Calculated properties

Task: estimate the DFT-HSE06 result for a Hf atom occupying a Si lattice site neighboring a Hf atom occupying a Si lattice site in β-Si3N4 (charge -1, spin 1/2, about C1 symmetry, nucleus: N with 2 Si at 1.67 to 1.68 Å and 1 Hf at 2.02 Å, 2.02 Å from the atom with the most spin).
Answer: smallest-magnitude principal value of the ¹⁴N hyperfine tensor 6.18 MHz, intermediate-magnitude principal value of the ¹⁴N hyperfine tensor 6.32 MHz, largest-magnitude principal component of the nitrogen-14 hyperfine interaction 11.9 MHz and core-polarization contribution to the ¹⁴N isotropic hyperfine coupling constant -1.30 MHz

Task: estimate the DFT-PBEsol result for (Ca, Ti) co-doped layered hexagonal AlN with 8.33% Ca and 8.33% Ti on the cation sites, layers held flat (clamped to the wurtzite phase's (0001) plane at +2% biaxial strain, one quasi-random Al40Ca4Ti4N48 cell) (remark: not checked against measurements).
Answer: total energy difference with respect to the wurtzite-phase film 192.7 meV per formula unit

Q: What does transition-state theory on r²SCAN+rVV10 give for the reaction Ta-N + CH3OH → Ta-OCH3 + H-N of one molecule with one Ta-N bond in glassy Ta3N5 (at one 1.98 Å bond picked for a low transition state, with the attacked Ta bonded to 5 N, and the leaving N to 3 Ta at angles of 95° and 159° to the bond) (remark: not checked against measurements; a learned potential made the glass; other bonds change too; includes the molecule's move from another atom, where it may react more easily; the attacked bond doesn't fully break; no tunnelling or back reaction)?
A: The log10 prefactor (s⁻¹, incl. ZPE term, 25 °C) is 14.6, the log10 prefactor (s⁻¹, incl. ZPE term, 400 °C) is 13.9 and the log10 prefactor (s⁻¹, incl. ZPE term, 900 °C) is 13.7.

Q: What does DFT-r2SCAN give for Zn2SnO4 (P4122) with 3.12% of the Zn atoms replaced by W (7.7×10²⁰ cm⁻³) (periodic array of neutral dopants, site beside 6 O, at the undoped r2SCAN lattice, site symmetry 2, no spin-orbit coupling) (remark: not checked against measurements)?
A: The W-projected weight of the conduction-band edge is 3.9 % and the conduction-band-edge spin splitting ΔEc (minority − majority) is 0.050 eV.

Task: estimate the r²SCAN+rVV10//rev-vdW-DF2 result for the reaction HfCpCl3(g) + 2 SiH3Cl(g) → HfSi(s) + 1/2 CpH(g) + SiCl2(g) + 5/4 C2H4(g) + 3 HCl(g) (remark: this method missed its lab check, putting depositions too far uphill).
Answer: ΔEel for the reaction 5.57 eV, reaction Gibbs energy at 200 °C with all gaseous species at partial pressures of 1 bar 3.82 eV, reaction Gibbs energy at 300 °C with all gaseous species at partial pressures of 1 bar 3.45 eV and reaction Gibbs energy at 400 °C with all gaseous species at partial pressures of 1 bar 3.08 eV

Q: What does r²SCAN+rVV10 give for a C atom (in C4H12N2Zr; bonded to 3 H and N; one of 4 alike) of the adsorbed product of the step O-H* + O-Zr(NMe2)3* → (O)2Zr(NMe2)2* + HNMe2 (earlier: Zr(NMe2)4 binds at O-H and loses NMe2 as HNMe2) on hydroxylated hexagonal La2O3(0001) (10.0 OH/nm²) (coverage 0.83 per nm²) (remark: one of several forms of this termination; the surface is metastable, as it has a lower form; the product may have lower forms)?
A: The shortest C–H bond length is 1.10 Å, the max. C-H bond distance is 1.11 Å, the C–N bond length is 1.45 Å and the perpendicular height above the outermost heavy atom of the adsorbate-free substrate is 2.5 Å.

Q: What does r²SCAN+rVV10//rev-vdW-DF2 give for the reaction SiH3N(CH3)2* → SiH2N(CH3)2* + H* on Si-terminated PtSi(011) (axes b < a < c) precovered with 15.8 Si per nm² (1.58 nm² cell) (remark: the same calculation in rev-vdW-DF2 missed its lab check on clean surfaces' barriers; the surface itself rearranges; the search may have missed a lower arrangement of the layer)?
A: The barrier height from the adsorbed reactant to the transition state is 0.75 eV and the apparent activation energy relative to the gas-phase reactant is -0.41 eV.

Task: estimate the r²SCAN+rVV10 result for supported Ni_5 on the bare CoSi2(111) surface terminated by the Si-Co-Si trilayer (remark: this method missed its lab check; reactions weren't searched for, so a lower one may exist).
Answer: energy difference E(surface bonds broken) − E(lowest intact form) -0.22 eV

Q: What does r²SCAN ΔSCF give for an O atom (of a hydroxyl; neighbours In at 2.22 Å (which has 5 O), Ga at 2.22 Å (6 O), In at 2.43 Å (6 O); H at 0.971 Å; 0.97 Å from the defect) at interstitial H (charge +1; as a hydroxyl; nearest metals In at 2.6 Å, Ga at 2.6 Å, In at 2.7 Å, In at 2.8 Å and In at 3.5 Å) in amorphous In-Ga mixed oxide with a molar In-to-Ga ratio of 2:1 (remark: a learned potential made the glass; without the cell's charged background, about 0.2 eV higher per unit of positive charge)?
A: The O 1s binding energy relative to the average for oxygen in the defect-free film is 1.64 eV.

Q: What does r²SCAN+rVV10 give for ZrCl4 on α-quartz SiO2(0001) with a surface F density of 9.7 nm⁻² (coverage 0.70 per nm², intact) (remark: not checked against measurements)?
A: The adsorption energy, defined as E(adsorbate/surface) − E(surface) − E(free adsorbate) is -0.49 eV.

Q: What does LAK ΔSCF on r²SCAN geometries give for an N atom (bonded to 6 Ti at 2.06 to 2.13 Å; 3.5 Å from the defect's centre; 2.1 Å into the electrode from the electrode's outer plane) at interstitial H (3.2 Å into the electrode from the electrode's outer plane) in a stack of non-crystalline HfO2 confined between the (001) faces of two TiN electrodes (remark: atoms' shifts narrowly missed their lab check; one small model of the interface; the stack has a lower, rebuilt form)?
A: The XPS binding-energy shift of N 1s from the same atom's defect-free value is -0.07 eV.

Q: What does RPBE//rev-vdW-DF2 give for CH2CHO* → CH2CO* + H* on Pt(111) (remark: not checked against measurements)?
A: The reaction energy at infinite separation of the adsorbed species is -0.67 eV.

Q: What does PBEsol ΔSCF on HSE06 geometries give for an O atom (bonded to 3 Al at 1.71 to 1.83 Å; 4.4 Å from the defect's centre; 5.0 Å into the amorphous Al2O3 from the interface at the Ga face (0001) of Al0.25Ga0.75N) at an O vacancy (charge +2; 3.6 Å into the amorphous Al2O3 from the interface at the Ga face (0001) of Al0.25Ga0.75N) in a stack of Al2O3 on Al0.25Ga0.75N(0001) (remark: atoms' shifts narrowly missed their lab check; one small model of the interface; the glass has partly ordered; includes a wider rearrangement of the stack)?
A: The XPS binding-energy shift of O 1s from the same atom's defect-free value is 0.58 eV, the initial-state term of ΔEB(O 1s) relative to the same atom in the defect-free model is 0.54 eV and the ΔEB^final(O 1s), screening term only, vs. the same atom without the defect is 0.04 eV.

Task: estimate the DFT-r2SCAN result for a Zn atom (bonded to 4 O; 3.22 Å from the defect) at an O vacancy holding one H (charge +1; as H on metal; the missing O was bonded to 4 Zn; nearest metals Zn at 1.9 Å, Zn at 1.9 Å, Zn at 1.9 Å, Zn at 2.2 Å and Ga at 3.4 Å) in amorphous In-Ga-Zn-O (In:Ga:Zn = 5:1:6) (remark: not checked against measurements; a learned potential made the glass; without the cell's charged background, about 0.2 eV higher per unit of positive charge; with the core hole its sign may differ).
Answer: initial-state Zn 1s core-level shift (CLS) from the mean Zn binding energy in the defect-free film 0.10 eV and Zn 1s binding energy shift without final-state effects, relative to the same atom in the absence of the defect -0.09 eV

Task: estimate the r²SCAN+rVV10//rev-vdW-DF2 result for AlH(CH3)2* → Al(CH3)2* + H* on Al/Ir-terminated IrAl(110) with 7.8 preadsorbed CH3 per nm² (1.02 nm² cell) (remark: this method puts whole depositions too far uphill; an adsorbed state may be short-lived).
Answer: reaction energy at infinite separation of the adsorbed species -0.96 eV

Task: estimate the DFT-r2SCAN result for a Ga atom (neighbours O at 1.78, 1.85, 1.86 and 2.10 Å; nearest metal Zn at 2.91 Å; 2.61 Å from the defect) at an O vacancy (charge +2; the missing O was bonded to 1 In, 1 Ga and 1 Zn; nearest metals In at 2.1 Å, Zn at 2.3 Å, Ga at 2.6 Å, Ga at 3.7 Å and Ga at 3.9 Å) in amorphous In-Ga-Zn-O (In:Ga:Zn = 1:2:1) (remark: not checked against measurements; a learned potential made the glass; without the cell's charged background, about 0.2 eV higher per unit of positive charge; with the core hole its sign may differ).
Answer: initial-state Ga 1s core-level shift (CLS) from the mean Ga binding energy in the defect-free film 0.54 eV and Ga 1s binding energy shift without final-state effects, relative to the same atom in the absence of the defect 0.66 eV

Q: What does DFT-PBEsol give for randomly placed S atoms on Cu sites in Cu [Fm-3m] (2.9 per 100 lattice sites)?
A: The minimum S–S nearest-neighbor distance is 3.02 Å, the closest S···Cu contact is 2.29 Å and the minimum Cu–Cu nearest-neighbor distance is 2.46 Å.

Task: estimate the rev-vdW-DF2 result for SiH2Cl2(a) → SiHCl2(a) + H(a) on Si-terminated TaSi2(10-12) predosed to a coverage of 17.7 Ta atoms/nm² (1.53 nm² cell) (remark: this method missed its lab check on clean surfaces' barriers; the surface itself rearranges; an adsorbed state may be short-lived; it may split as it lands; the layer has a lower arrangement that the search missed; the barrier may be far too high, as the path may not begin at the reactant's lowest pose; the saddle is mainly another motion than the bond's breaking; further bonds break past the saddle).
Answer: barrier height from the adsorbed reactant to the transition state 2.66 eV

Task: estimate the r²SCAN molecular dynamics result for the recoil ejection of O from the surface of initially bare cubic TaN(100), then modified (added O: 7.8 per nm²) (kick along the outward normal to the O atom, which has 2 O-Ta bonds to the surface and is outermost, 0.77 nm² cell at 0 K, one trajectory after a recoil of 11.1 eV).
Answer: ΔE_pot(t = 4.75 fs) 1.35 eV, ΔE_pot(t = 10.06 fs) 4.16 eV, ΔE_pot(t = 15.41 fs) 6.34 eV, ΔE_pot(t = 23.36 fs) 7.78 eV, ΔE_pot(t = 32.78 fs) 8.41 eV and ΔE_pot(t = 43.34 fs) 8.82 eV

Task: estimate the harmonic transition-state theory on RPBE//rev-vdW-DF2 result for the reaction Al(C2H5)3* → Al(C2H5)2* + C2H5* on Al-terminated γ-TiAl(110) precovered with 6.6 C2H5 per nm² (1.37 nm² cell) (remark: the surface itself rearranges; an adsorbed state may be short-lived; the barrier may be too high, as the path starts above the reactants' lowest state; the saddle has no imaginary mode on a rigid slab; the layer rearranges into a higher form than its reference, and a lower one may exist; may include a further rebuilding of the surface; may be too fast, as any rise to the separated fragments isn't counted; the reactant is unbound in this method, so this means little).
Answer: log10 kf(200 °C) in s⁻¹ -46.4, log10 kf(300 °C) in s⁻¹ -36.7 and log10 kf(400 °C) in s⁻¹ -29.9

Task: estimate the HSE06 on r²SCAN+rVV10 geometries result for yttrium and molybdenum co-doped tetragonal-phase HfO2 (P42/nmc), at 6.25% and 3.12% of cation sites, respectively (stress-free, one quasi-random Hf29Y2MoO64 cell) (remark: the same calculation in r2SCAN+rVV10 missed its lab check).
Answer: energy relative to the polar o-phase (Pca2_1) 34.3 meV per formula unit

Q: What does DFT-HSE06 give for an N atom (bonded to 4 Si at 1.73 to 1.97 Å; 3.0 Å from the defect's centre; 4.1 Å into the amorphous Si3N4 from the interface at the N face (000-1) of Al0.25Ga0.75N) at interstitial H (charge -1; 5.4 Å into the amorphous Si3N4 from the interface at the N face (000-1) of Al0.25Ga0.75N) in a stack of Al0.25Ga0.75N/Si3N4 heterostructure formed on the polar surfaces of Al0.25Ga0.75N (remark: one small model of the interface; includes a wider rearrangement of the stack)?
A: The ground-state N partial charge from intrinsic atomic orbitals is -1.04 e.

Q: What does rev-vdW-DF2 give for the reaction Mo((CH3)3CNH)((CH3)3CN)(NH2)* → Mo((CH3)3CNH2)((CH3)3CN)(NH)* on Mo/N-terminated β-Mo2N(001) (remark: this method puts whole depositions too far uphill; the program warned about an electronic state)?
A: The reaction energy at infinite separation of the adsorbed species is 0.70 eV.

Q: What does DFT-r2SCAN give for the Al-for-Si substitution at the NiSi2(111)/3C-SiC(111) coincidence-lattice interface with Si/Si terminations (substituting on the most compressed Si site, one solute atom per 1.13 nm², matched at 9:13 surface cells, rotated by 13.9°, SiC strained by 2.9% and 2.9%) (remark: not checked against measurements; an idealized interface, with no sites tried inside the SiC)?
A: The segregation energy relative to a substitutional site in bulk NiSi2 (negative = favorable segregation) is 0.53 eV.

Q: What does r²SCAN+rVV10//rev-vdW-DF2 give for the reaction SiH3CH3* → SiH2CH3* + H* on Si-terminated IrSi(011) (axes b < a < c) precovered with 7.6 Si per nm² (1.57 nm² cell) (remark: the same calculation in rev-vdW-DF2 missed its lab check on clean surfaces' barriers)?
A: The barrier height from the adsorbed reactant to the transition state is 0.19 eV, the reverse activation energy relative to the separately adsorbed products is 1.38 eV and the apparent activation energy relative to the gas-phase reactant is -0.21 eV.

Task: estimate the DFT-r2SCAN result for an O atom (bonded to 3 Ga; 2.55 Å from the defect) at an O vacancy holding one H (charge +1; as H on metal; the missing O was bonded to 3 Ga; nearest metals Ga at 2.0 Å, Ga at 2.1 Å, Ga at 2.2 Å, In at 3.5 Å and In at 3.7 Å) in amorphous In-Ga mixed oxide with a molar In-to-Ga ratio of 1:5 (remark: not checked against measurements; a learned potential made the glass; without the cell's charged background, about 0.2 eV higher per unit of positive charge; with the core hole its sign may differ).
Answer: initial-state O 1s core-level shift (CLS) from the mean O binding energy in the defect-free film 0.38 eV and O 1s binding energy shift without final-state effects, relative to the same atom in the absence of the defect 0.29 eV

Q: What does HSE06 ΔSCF on r²SCAN+rVV10 geometries give for a surface O atom (bonded to 2 Al, and to Sb of the adsorbate; accepting an H bond from O; 0.1 Å above the adsorbate-free surface's top heavy atom) beside the adsorbed product of the step O-H* + Sb(NMe2)3 → O-Sb(NMe2)2* + HNMe2 on hydroxylated α-Al2O3(0001) surface with 15.3 bridging OH groups per nm² (coverage 0.73 per nm²) (remark: its lab check passed, but had no case like this; the product may have lower forms; less sure, as electrons probably drifted into a level that the hole pulls down)?
A: The O 1s binding energy (referenced to the vacuum level of the adsorbate-free surface, calibrated to one measured line) is 534.36 eV and the O 1s core-level shift with respect to the substrate line is 0.21 eV.

Task: estimate the RPBE//rev-vdW-DF2 result for CHCHCHC* → CCHCHC* + H* on Ir(100) (remark: not checked against measurements).
Answer: reaction energy at infinite separation of the adsorbed species -0.16 eV

Q: What does DFT-PBEsol give for Mo grain-boundary diffusion in the (11-23)[1-100] symmetric tilt GB of HCP Ru (remark: the same calculation in r2SCAN missed its lab check)?
A: The ΔE_seg (reference: most stable solute site in bulk Ru, negative = segregation favored) is -0.38 eV.

Q: What does r²SCAN with a full core hole give for an O atom (neighbours Zn at 1.92 Å (which has 4 O), Zn at 2.01 Å (3 O), Zn at 2.07 Å (4 O), Zn at 2.13 Å (4 O); 2.49 Å from the defect) at an O vacancy (charge 0; the missing O was bonded to 1 In and 3 Zn; nearest metals In at 1.6 Å, Zn at 1.8 Å, Zn at 2.3 Å, Zn at 2.4 Å and Ga at 3.6 Å) in amorphous In-Ga-Zn-O (In:Ga:Zn = 1:1:2) (1 eV broadening, energy scale calibrated to ZnO's measured peak) (remark: not checked against measurements; a learned potential made the glass)?
A: The cross section at the 1st of 2 maxima in the O K-edge NEXAFS spectrum is 1.37 Mb and the O K-edge XAS peak cross-section (peak 2 of 2) is 0.52 Mb.

Q: What does LAK ΔSCF on r²SCAN geometries give for a Ga atom (neighbours O at 1.82, 1.85, 1.89 and 1.92 Å; nearest metal Zn at 2.63 Å; 2.88 Å from the defect) at interstitial H (charge +1; as a hydroxyl; nearest metals Ga at 2.4 Å, Ga at 2.4 Å, Ga at 2.6 Å, Ga at 2.9 Å and Ga at 2.9 Å) in amorphous Ga-Zn mixed oxide with a molar Ga-to-Zn ratio of 2:1 (remark: not checked against measurements; a learned potential made the glass; includes a lasting rearrangement of the glass; without the cell's charged background, about 0.2 eV higher per unit of positive charge)?
A: The Ga 2p binding energy relative to the average for gallium in the defect-free film is 0.23 eV.

Task: estimate the r²SCAN+rVV10//rev-vdW-DF2 result for conversion of the ring species cyclo[CCH(O)CH2CH2CCHCH2CH2]* to cyclo[CCH(O)CH2CH2CCHCHCH2]* with release of H* onto Rh(100) (remark: not checked against measurements).
Answer: reaction energy at infinite separation of the adsorbed species -0.63 eV